Computed values

DFT (r2SCAN) run on cubic BaF₂ (Fm3̄m), small hole polaron finished: self-trapping energy EST = 1.61 eV, level position above the VBM = 4.54 eV, lattice distortion energy = 2.93 eV, hopping barrier = 0.27 eV
DFT (r2SCAN) run on sulvanite Cu₃NbS₄ (P4̄3m), small hole polaron (remark: no self-trapped carrier was found) finished: self-trapping energy EST = 0.00 eV
r2SCAN+rVV10 run on PrOBr (P4/nmm), self-trapped hole finished: self-trapping energy EST = 0.19 eV, level position above the VBM = 1.04 eV, lattice distortion energy = 0.85 eV
DFT (r2SCAN) run on SrZnPF (P4/nmm), self-trapped hole (remark: no self-trapped carrier was found) finished: self-trapping energy EST = 0.00 eV
DFT (r2SCAN) run on ZnInPS (R3m), self-trapped hole (remark: no self-trapped carrier was found) finished: self-trapping energy EST = 0.00 eV
DFT (r2SCAN) run on Sr₂ScGaO₅ (Ima2), electron trapped by its own lattice distortion finished: self-trapping energy EST = 0.18 eV, level depth from the CBM (E_CBM − E) = 2.00 eV, lattice distortion energy = 1.82 eV
DFT (r2SCAN) run on Mg₂SnGeP₄ (I4̄), small hole polaron (remark: no self-trapped carrier was found) finished: self-trapping energy EST = 0.00 eV
DFT (r2SCAN) run on PrInO₃ perovskite, small hole polaron finished: self-trapping energy EST = 0.27 eV, level position above the VBM = 1.46 eV, lattice distortion energy = 1.19 eV
DFT (r2SCAN) run on BaHI₃O₉ (P2₁/c), electron trapped by its own lattice distortion finished: self-trapping energy EST = 1.25 eV, level depth from the CBM (E_CBM − E) = 2.72 eV, lattice distortion energy = 1.47 eV, hopping barrier = 0.47 eV
DFT (r2SCAN) run on ordered MgSe₀.₈S₀.₂ (Immm), small hole polaron (remark: no self-trapped carrier was found) finished: self-trapping energy EST = 0.00 eV
DFT (r2SCAN) run on YCuSe₂ (C2/m), electron trapped by its own lattice distortion (remark: no self-trapped carrier was found) finished: self-trapping energy EST = 0.00 eV
DFT (r2SCAN) run on ordered Ge₀.₇₅Si₀.₂₅O₂ (P3₂21), small hole polaron finished: self-trapping energy EST = 0.81 eV, level position above the VBM = 2.07 eV, lattice distortion energy = 1.26 eV, hopping barrier = 0.38 eV
DFT (r2SCAN) run on rock-salt MgSe (Fm3̄m), electron trapped by its own lattice distortion (remark: no self-trapped carrier was found) finished: self-trapping energy EST = 0.00 eV
r2SCAN+rVV10 run on Cd2ZnSe3 (Imm2), self-trapped electron (remark: no self-trapped carrier was found) finished: self-trapping energy EST = 0.00 eV
DFT (r2SCAN) run on Ba₂InO₃F (P4/nmm), electron trapped by its own lattice distortion (remark: no self-trapped carrier was found) finished: self-trapping energy EST = 0.00 eV
DFT (r2SCAN) run on rutile SnO2 (P42/mnm), self-trapped hole finished: self-trapping energy EST = 0.19 eV, level position above the VBM = 1.11 eV, lattice distortion energy = 0.92 eV, hopping barrier = 0.13 eV
DFT (r2SCAN) run on MgP4 (P21/c), self-trapped electron (remark: no self-trapped carrier was found) finished: self-trapping energy EST = 0.00 eV
r2SCAN+rVV10 run on LiAlTe₂ (I4̄2d), electron trapped by its own lattice distortion (remark: no self-trapped carrier was found) finished: self-trapping energy EST = 0.00 eV
DFT (r2SCAN) run on TmMoO₄F (C2/m), small hole polaron finished: self-trapping energy EST = 0.87 eV, level position above the VBM = 3.14 eV, lattice distortion energy = 2.27 eV
DFT (r2SCAN) run on Sr₆Al₇O₁₆F (I4̄2d), electron trapped by its own lattice distortion (remark: no self-trapped carrier was found) finished: self-trapping energy EST = 0.00 eV
DFT (r2SCAN) run on cubic Mg₃N₂, small hole polaron finished: self-trapping energy EST = 0.13 eV, level position above the VBM = 0.63 eV, lattice distortion energy = 0.50 eV
DFT (r2SCAN) run on Y₃AlO₆ (Cmc2₁), small hole polaron finished: self-trapping energy EST = 0.62 eV, level position above the VBM = 1.96 eV, lattice distortion energy = 1.34 eV, hopping barrier = 0.03 eV
r2SCAN+rVV10 run on BaGaAlTe₄ (P4/nbm), small hole polaron (remark: no self-trapped carrier was found) finished: self-trapping energy EST = 0.00 eV
r2SCAN+rVV10 run on Cd₂Sn₂SbP₃ (C2), electron trapped by its own lattice distortion (remark: no self-trapped carrier was found) finished: self-trapping energy EST = 0.00 eV
DFT (r2SCAN) run on Ag₂Al₂Se₃S (C2), electron trapped by its own lattice distortion (remark: no self-trapped carrier was found) finished: self-trapping energy EST = 0.00 eV
DFT (r2SCAN) run on Ca₄GeN₄ (P2₁/c), small hole polaron finished: self-trapping energy EST = 0.27 eV, level position above the VBM = 0.84 eV, lattice distortion energy = 0.57 eV
DFT (r2SCAN) run on AgZn₂GaSe₄ (I4̄2m), small hole polaron (remark: no self-trapped carrier was found) finished: self-trapping energy EST = 0.00 eV
r2SCAN+rVV10 run on Ge3SeS2 (P21/m), self-trapped electron (remark: no self-trapped carrier was found) finished: self-trapping energy EST = 0.00 eV
DFT (r2SCAN) run on Cd₂Si₂AsP₃ (C2), electron trapped by its own lattice distortion (remark: no self-trapped carrier was found) finished: self-trapping energy EST = 0.00 eV
r2SCAN+rVV10 run on SrTe₂F₁₀ (C2/c), small hole polaron finished: self-trapping energy EST = 1.39 eV, level position above the VBM = 3.95 eV, lattice distortion energy = 2.56 eV
r2SCAN+rVV10 run on C₁₅H₁₅NSe₂ (P1̄), small hole polaron finished: self-trapping energy EST = 0.03 eV, level position above the VBM = 0.12 eV, lattice distortion energy = 0.09 eV
DFT (r2SCAN) run on GaGeO₃ (P3̄1m), electron trapped by its own lattice distortion (remark: no self-trapped carrier was found) finished: self-trapping energy EST = 0.00 eV